First-principles data

BaCdPF (P4/nmm) | r2SCAN+rVV10 | ΔEf: -2.07 eV per atom
In₀.₅Al₀.₀₆₂₅Ga₀.₄₃₇₅As/Al₀.₇₅In₀.₂₅As heterojunction on a (001) InP substrate | HSE06 + SOC | conduction band step from the first layer to the second layer: 0.735 eV | valence band step from the second layer to the first layer: 0.276 eV | theoretical band gap Eg of the first layer: 0.742 eV | theoretical band gap Eg of the second layer: 1.75 eV